First-principles data

crystal & symmetry & theory & remark & result \\
\hline
BaCaTi2O6 & Amm2 & AM05 & - & average volume per atom 12 Å3/atom \\
NiPdIn2 & C2/m & PET-OMat-S (machine-learned potential) & without LO-TO splitting & highest Γ-point phonon frequency 226 cm⁻¹ \\